Computed values

Compound & Case & Theory & Remark & Result \\
\hline
α-cristobalite SiO$_{2}$(101) with a surface fluorine density of 4.9 nm⁻² & etch step (*O)2SiF2 + FNO(g) → (*O)SiF3 + *ONO (FNO breaking the Si-O back bond; once the site has reacted with 1 HF), 1.63 nm² cell & HSE06-D3(BJ)//r2SCAN+rVV10 with a CCSD(T) cluster correction & r2SCAN+rVV10 missed its lab check on barriers; a lower path may exist & energy barrier from the adsorbed reactants to the transition state 0.70 eV; energy of the transition state with respect to the infinitely separated reactants 0.55 eV; backward activation energy E$_{a}$,b 0.70 eV; overall energy barrier (largest rise from any state to a later one) 0.70 eV \\
clean Si(001)-(2×1) & reaction SiH4(g) → SiH3* + H* (dissociative adsorption) at neighbouring atoms of two dimers in one row (bare Si and bare Si), 2.36 nm² cell & RPBE//r2SCAN+rVV10 & r2SCAN+rVV10 missed its lab check on barriers; a state with two lone dangling bonds may have a lower, spin-polarized form & activation barrier from the adsorbed state 0.24 eV; E$_{TS}$ − E(separated reactants) 0.40 eV; ΔE‡_rev 1.79 eV; overall energy barrier (largest rise from any state to a later one) 0.40 eV \\